DFT results

YHfAg4 intermetallic (P4/mmm) was studied in r²SCAN, where its volume equals 19.7 Å³ per atom.
Within r²SCAN+rVV10, CsNaPb2I6 (R3) is found to have a field gradient Vzz (Cs) of 4.62 ×10²¹ V/m², a field gradient's asymmetry (Cs) of 0.00, a quadrupole coupling size (Cs) of 0.383 MHz, a highest NQR line (Cs) of 0.082 MHz, a field gradient Vzz (Na) of 0.063 ×10²¹ V/m² and a field gradient's asymmetry (Na) of 0.00.
Within r²SCAN+rVV10, C20H26FNO2 (P1) is found to have a volume of 8.6 Å³ per atom.
Within r²SCAN+U, NiIr3O6 (nickel iridium oxide) (P2/m) is found to have a volume of 11.0 Å³ per atom.